BaZn3O4 (Pmc21) | r2SCAN | calculated lowest direct bandgap 1.71 eV
Mn₂₂SnB₆ (1 1 1) (Fm3̄m, No. 225) | r2SCAN | specific surface energy 1.78 J/m²